Computed values

crystal, space group, system, method, remark, result
MgGe2O5(100), "P-1, #2", "O-terminated, with Mg beneath, from the bulk band edges", r2SCAN meta-GGA, -, ionization energy 7.95 eV
Zr0.743Po0.257O2, Fm-3m, random alloy, r2SCAN meta-GGA, "The cell didn't keep the structure that is given, since its atoms lie 0.38 Å (rms) from their sites, so its values are those of a distorted form", volume 12.1 Å³ per atom